DFT results

With RPBE//rev-vdW-DF2, we obtain for RhI3 adsorbed on Rh(111) (remark: the same calculation in rev-vdW-DF2 missed its lab check on binding energies) a harmonic-oscillator adsorption free energy at 10 Pa, 200 °C of -2.90 eV, a harmonic-oscillator adsorption free energy at 10 Pa, 300 °C of -2.61 eV and a harmonic-oscillator adsorption free energy at 10 Pa, 400 °C of -2.32 eV.
Calculations on SiI4 adsorbed on Co/Si-terminated CoSi(100) with r²SCAN+rVV10//rev-vdW-DF2 (remark: the same calculation in rev-vdW-DF2 missed its lab check on binding energies; an adsorbate has partly split; the slab's lower magnetic state isn't used) yield a harmonic-oscillator adsorption free energy at 10 Pa, 200 °C of -2.24 eV, a harmonic-oscillator adsorption free energy at 10 Pa, 300 °C of -1.99 eV and a harmonic-oscillator adsorption free energy at 10 Pa, 400 °C of -1.73 eV.
Calculations on H2 adsorbed on Mo(110) with optB88-vdW//rev-vdW-DF2 (remark: the same calculation in rev-vdW-DF2 missed its lab check on binding energies) yield a harmonic-oscillator adsorption free energy at 10 Pa, 200 °C of 0.59 eV, a harmonic-oscillator adsorption free energy at 10 Pa, 300 °C of 0.78 eV and a harmonic-oscillator adsorption free energy at 10 Pa, 400 °C of 0.97 eV.
With RPBE//rev-vdW-DF2, we obtain for Al(CH₃CH(CH₃)O)Cl₂(ads) on Al₃Ti(110) with outermost Al layer (remark: the same calculation in rev-vdW-DF2 missed its lab check on binding energies) a harmonic-oscillator adsorption free energy at 10 Pa, 200 °C of -0.05 eV, a harmonic-oscillator adsorption free energy at 10 Pa, 300 °C of 0.24 eV and a harmonic-oscillator adsorption free energy at 10 Pa, 400 °C of 0.52 eV.
Calculations on CH₃I* on Si/Ti-terminated Ti₅Si₃(0001) with rev-vdW-DF2 (remark: this method missed its lab check on binding energies; the program warned about an electronic state; some starts fell apart, so it may be short-lived) yield a harmonic-oscillator adsorption free energy at 10 Pa, 200 °C of -0.15 eV, a harmonic-oscillator adsorption free energy at 10 Pa, 300 °C of 0.07 eV and a harmonic-oscillator adsorption free energy at 10 Pa, 400 °C of 0.28 eV.
Calculations on Al(CH₃CH(CH₂)CH₃)F₂ on the Al/Ni-terminated NiAl(110) surface with rev-vdW-DF2 (remark: this method missed its lab check on binding energies) yield a harmonic-oscillator adsorption free energy at 10 Pa, 200 °C of -0.50 eV, a harmonic-oscillator adsorption free energy at 10 Pa, 300 °C of -0.21 eV and a harmonic-oscillator adsorption free energy at 10 Pa, 400 °C of 0.07 eV.
Calculations on CH₂NH* on Hf/N-terminated HfN(100) with optB88-vdW//rev-vdW-DF2 (remark: the same calculation in rev-vdW-DF2 missed its lab check on binding energies) yield a harmonic-oscillator adsorption free energy at 10 Pa, 200 °C of -0.91 eV, a harmonic-oscillator adsorption free energy at 10 Pa, 300 °C of -0.65 eV and a harmonic-oscillator adsorption free energy at 10 Pa, 400 °C of -0.40 eV.
Calculations on CH₃NCH₂ on Al-terminated gamma-TiAl(110) with optB88-vdW//rev-vdW-DF2 (remark: the same calculation in rev-vdW-DF2 missed its lab check on binding energies) yield a harmonic-oscillator adsorption free energy at 10 Pa, 200 °C of -0.16 eV, a harmonic-oscillator adsorption free energy at 10 Pa, 300 °C of 0.12 eV and a harmonic-oscillator adsorption free energy at 10 Pa, 400 °C of 0.40 eV.
Calculations on CH₃NCH₂* on Si-terminated t-WSi₂(112) with rev-vdW-DF2 (remark: this method missed its lab check on binding energies; the surface itself rearranges) yield a harmonic-oscillator adsorption free energy at 10 Pa, 200 °C of -0.35 eV, a harmonic-oscillator adsorption free energy at 10 Pa, 300 °C of -0.08 eV and a harmonic-oscillator adsorption free energy at 10 Pa, 400 °C of 0.19 eV.
With r²SCAN+rVV10//rev-vdW-DF2, we obtain for CH4 adsorbed on Al-terminated θ-CuAl2(001) (remark: the same calculation in rev-vdW-DF2 missed its lab check on binding energies) a harmonic-oscillator adsorption free energy at 10 Pa, 200 °C of 0.66 eV, a harmonic-oscillator adsorption free energy at 10 Pa, 300 °C of 0.81 eV and a harmonic-oscillator adsorption free energy at 10 Pa, 400 °C of 0.95 eV.
Calculations on CH₃F adsorbed on the Si-terminated TaSi₂(101̄2) surface with optB88-vdW//rev-vdW-DF2 (remark: the same calculation in rev-vdW-DF2 missed its lab check on binding energies) yield a harmonic-oscillator adsorption free energy at 10 Pa, 200 °C of 0.69 eV, a harmonic-oscillator adsorption free energy at 10 Pa, 300 °C of 0.88 eV and a harmonic-oscillator adsorption free energy at 10 Pa, 400 °C of 1.06 eV.
With r²SCAN+rVV10//rev-vdW-DF2, we obtain for Al(CH3CH(CH2)CH3)2(CH2CHCH2) adsorbed on Al/Co-terminated CoAl(110) (remark: the same calculation in rev-vdW-DF2 missed its lab check on binding energies; a bond is so stretched that an adsorbate may be little more than its pieces; the program warned about an electronic state; some starts fell apart, so it may be short-lived; the slab's lower magnetic state isn't used) a harmonic-oscillator adsorption free energy at 10 Pa, 200 °C of -1.99 eV, a harmonic-oscillator adsorption free energy at 10 Pa, 300 °C of -1.68 eV and a harmonic-oscillator adsorption free energy at 10 Pa, 400 °C of -1.37 eV.
Calculations on adsorbed BH₂OC(CH₃)(CHC(CH₃)(O)) on Ir(211) with RPBE//rev-vdW-DF2 (remark: the same calculation in rev-vdW-DF2 missed its lab check on binding energies; a bond is so stretched that an adsorbate may be little more than its pieces; some starts fell apart, so it may be short-lived) yield a harmonic-oscillator adsorption free energy at 10 Pa, 200 °C of 0.20 eV, a harmonic-oscillator adsorption free energy at 10 Pa, 300 °C of 0.49 eV and a harmonic-oscillator adsorption free energy at 10 Pa, 400 °C of 0.78 eV.
With r²SCAN+rVV10//rev-vdW-DF2, we obtain for MoOCl₂* on Si-terminated t-MoSi₂(112) (remark: the same calculation in rev-vdW-DF2 missed its lab check on binding energies; some starts fell apart, so it may be short-lived) a harmonic-oscillator adsorption free energy at 10 Pa, 200 °C of -2.82 eV, a harmonic-oscillator adsorption free energy at 10 Pa, 300 °C of -2.52 eV and a harmonic-oscillator adsorption free energy at 10 Pa, 400 °C of -2.22 eV.
With RPBE//rev-vdW-DF2, we obtain for SiH₄/Co(0001) (remark: the same calculation in rev-vdW-DF2 missed its lab check on binding energies; some starts fell apart, so it may be short-lived) a harmonic-oscillator adsorption free energy at 10 Pa, 200 °C of -0.05 eV, a harmonic-oscillator adsorption free energy at 10 Pa, 300 °C of 0.16 eV and a harmonic-oscillator adsorption free energy at 10 Pa, 400 °C of 0.37 eV.
With rev-vdW-DF2, we obtain for CH3CCH adsorbed on Si-terminated NiSi2(111) (remark: this method missed its lab check on binding energies) a harmonic-oscillator adsorption free energy at 10 Pa, 200 °C of -0.45 eV, a harmonic-oscillator adsorption free energy at 10 Pa, 300 °C of -0.18 eV and a harmonic-oscillator adsorption free energy at 10 Pa, 400 °C of 0.09 eV.